Simulation summary

crystal & space group & case & functional & result \\
\hline
YSc$_{2}$O$_{4}$ & #62 & neutral O vacancy, in the oxygen-rich limit & r²SCAN & defect formation enthalpy ΔH$_{f}$ 6.53 eV \\
Rh$_{5}$Cu & #123 & (103) slab & r²SCAN & work function Φ 5.09 eV \\